Ti4InGeN2 (space group P-6m2) was studied in AM05, where its theoretical band gap equals 0.00 eV.
Within PBEsol+DMFT, Ca2Ni4B4ON (space group Cmmm) is found to have a theoretical band gap of 0.00 eV.
Al3BNP3 (space group Cm) was studied in optB88-vdW, where its theoretical band gap equals 0.34 eV.
Ba4AsSbBr2 (space group P2/m) was studied in B1WC, where its theoretical band gap equals 1.58 eV.
MgPtRhIn (space group F-43m) was studied in HSE06, where its theoretical band gap equals 0.00 eV.
Ba2ScBiO6 (space group Fm-3m) was studied in HSE06, where its theoretical band gap equals 3.46 eV.
Within HSEsol, AuCu2SbS4 (space group I-42m) (+2% axial strain in the [001] direction) (remark: doubtful) is found to have a theoretical band gap of 0.49 eV.
Within HSE06, NiPt (space group R-3m) is found to have a theoretical band gap of 0.00 eV. In the lab, Pt0.5Ni0.5 (alloy, disordered fcc, Fm-3m) shows a band gap of 0 eV (a metal, no gap).
LuTlS2 (space group R-3m) (constrained to the LaTlS2 lattice) was studied in WC, where its theoretical band gap equals 1.41 eV.
Within PBEsol, calcium trisulfide (space group Aea2) is found to have a theoretical band gap of 0.68 eV.
Within optB88-vdW, tetragonal barium metaplumbate ((100) biaxial strain, ε = +2%) (remark: doubtful: the gap is so narrow that the bands may be crossed or inverted) is found to have a theoretical band gap of 0.10 eV.
Al4GeO8 (space group C2/m) (+1% axial strain in the [100] direction) was studied in HSE06, where its theoretical band gap equals 5.94 eV.
wurtzite magnesium telluride was studied in LAK, where its theoretical band gap equals 3.22 eV. As measured, it has a band gap of 3.49 eV (β, wurtzite, direct).
Within HISS, GaAlBiSb (space group Cc) (under +4.5% shear between [001] and [010]) is found to have a theoretical band gap of 0.73 eV.
CaCuGeSi2 (space group I4mm) was studied in HSE06, where its theoretical band gap equals 0.00 eV.
AuTlBr4 (space group C2/m) was studied in CAM-B3LYP, where its theoretical band gap equals 4.12 eV.
Within r2SCAN, Fe2BiSbO8 (space group Immm) (+1.6% uniaxial strain along [100]) (remark: doubtful) is found to have a theoretical band gap of 0.50 eV.
ordered Sn0.375Ge0.25Si0.375 (space group P3m1) (under 2 GPa) was studied in HSE06, where its theoretical band gap equals 0.00 eV.
Within r2SCAN+D3(BJ), CsNbF3 (space group Pm-3m) (remark: doubtful: a missing or small moment may come from starting with too little spin, or none) is found to have a theoretical band gap of 0.00 eV.
Within HSE06, calcium orthovanadate (space group C2/m) is found to have a theoretical band gap of 5.09 eV. Experiment gives Ca3V2O8 (R3c) an optical gap of 3.5 eV (fundamental absorption boundary, optical absorption).
Within HISS, Ru2Pt (space group I4/mmm) is found to have a theoretical band gap of 0.00 eV.
WTaN2 (space group P3m1) (constrained to the WMoN2 lattice) was studied in HISS+SOC, where its theoretical band gap equals 0.00 eV.
SrBePH (space group P3m1) was studied in HSE06, where its theoretical band gap equals 2.12 eV.
Within LDA, PbRhF6 (space group R-3) is found to have a theoretical band gap of 0.00 eV.